Computed values

HSE06 on r2SCAN geometries predicts that an O atom (neighbours Zn at 1.95 Å (which has 4 O), In at 2.09 Å (5 O), In at 2.09 Å (3 O); 3.78 Å from the defect) at an O vacancy holding one H (charge 0; as H on metal; the missing O was bonded to 2 In and 1 Ga; nearest metals Ga at 1.7 Å, In at 1.9 Å, Ga at 3.3 Å, In at 3.4 Å and Zn at 3.7 Å) in low-density amorphous structure of InGaZnO4 at 4.75 grams per cubic centimetre (remark: a learned potential made the glass; this form is never the stable one in HSE06) has a spin-up minus spin-down s-electron count in the atomic PAW sphere of 0.010 electrons and an on-site p spin magnetisation within the PAW radius of 0.053 electrons.